{"compound": "Sm3AlC", "space_group": "#221", "method": "r²SCAN", "density of states within about 0.4 eV of the Fermi level [states/eV per atom]": 1.967, "spin polarisation near the Fermi level [%]": 50.66, "largest spin moment on one atom [μB]": 5.312}
{"compound": "BV2", "space_group": "#164", "method": "SCAN", "density of states within about 0.4 eV of the Fermi level [states/eV per atom]": 0.678}
{"compound": "AuRhO2", "space_group": "#194", "system": "Au(i)[0] center, 32-atom supercell, referenced to the pure elements", "method": "optB88-vdW", "remark": "doubtful: it includes the strain energy of another functional's geometry", "formation energy [eV]": 6.45}
{"compound": "YNbSi(100) slab", "space_group": "#129", "system": "slab thickness = 13.9 Å", "method": "HSE06", "density of states within about 0.2 eV of the Fermi level [states/eV per atom]": 0.751}